Computed values

orthorhombic Ag₂AsOF₅ (Imm2, orthorhombic)
functional: r2SCAN+D3(BJ)
electron effective mass m*: 0.54 m0

orthorhombic ordered Ba₀.₇₅Ca₀.₂₅S (Cmmm, orthorhombic)
functional: MS0
remark: doubtful
electron effective mass m*: 0.47 m0

monoclinic VNO (P2₁/c, monoclinic)
functional: LDA
electron effective mass m*: 1.10 m0

Be2SiGeP3Sb (P1)
functional: PBEsol+SOC
remark: doubtful: the gap is so narrow that the bands may be inverted
electron effective mass m*: 0.27 m0